| Formula | Symmetry | Case | Functional | Remark | Result |
|---|---|---|---|---|---|
| CoRuZrGe | F-43m, no. 216 | - | r2SCAN-L | - | density of states within about 0.2 eV of the Fermi level 0.378 states/eV per atom; mean Fermi velocity 3.353 10⁵ m/s; spin polarisation near the Fermi level 98.05 %; largest spin moment on one atom 0.995 μB |
| Te | Pm-3m, no. 221 | - | WC | - | density of states within about 0.2 eV of the Fermi level 0.572 states/eV per atom; mean Fermi velocity 15.54 10⁵ m/s |
| NiB$_{4}$ | R-3m, no. 166 | +0.8% (0001) biaxial strain | OFR2 | - | density of states within about 0.2 eV of the Fermi level 0.177 states/eV per atom; energy relative to the unstrained cell 1.114 meV/atom; mean in-plane stress, positive in tension 3.249 GPa |
| Bi$_{5}$InMg$_{2}$ | I4/mmm, no. 139 | - | r²SCAN | doubtful: it relaxed to a cell whose proportions differ from the given one's by over 8% | density of states within about 0.2 eV of the Fermi level 0.576 states/eV per atom; shear modulus (Hill average) 6.39 GPa; Young's modulus (Hill average) 18.35 GPa; elastic constant C11 61.51 GPa; elastic constant C12 45.43 GPa; elastic constant C13 44.33 GPa |
| Cu3Ge | Pm-3m | - | GGA-PBEsol | - | density of states within about 0.2 eV of the Fermi level 0.310 states/eV per atom; mean Fermi velocity 9.869 10⁵ m/s |
| Mg2Sc6O | Fm-3m | at 3 GPa | MS-B86bl | - | density of states within about 0.2 eV of the Fermi level 0.964 states/eV per atom |
| Sn$_{2}$TaS$_{6}$ | R-3, no. 148 | - | rVV10 | - | density of states within about 0.2 eV of the Fermi level 0.256 states/eV per atom; shear modulus (Hill average) 20.46 GPa; Young's modulus (Hill average) 51.82 GPa; elastic constant C11 116.1 GPa; elastic constant C12 36.78 GPa; elastic constant C13 14.67 GPa |
| Mg$_{5}$TiZr$_{4}$ | P4/mmm, no. 123 | ε$_{biax}$ = +2% in the (001) plane, all other strains zero | HSE12 | - | density of states within about 0.2 eV of the Fermi level 0.324 states/eV per atom |
| Ni$_{6}$GaSi | P4/mmm, no. 123 | - | GGA-PBEsol | - | density of states within about 0.2 eV of the Fermi level 0.955 states/eV per atom; spin polarisation near the Fermi level -21.96 %; largest spin moment on one atom 0.140 μB |
| MgZr2Mo | P4/mmm | - | HSE | - | density of states within about 0.2 eV of the Fermi level 0.687 states/eV per atom; mean Fermi velocity 4.364 10⁵ m/s |
| AlGa$_{6}$Mg | P4/mmm, no. 123 | 10 GPa | r²SCAN | - | density of states within about 0.2 eV of the Fermi level 0.326 states/eV per atom |
| NiTiB | P-3m1, no. 164 | - | r²SCAN | - | density of states within about 0.2 eV of the Fermi level 0.563 states/eV per atom |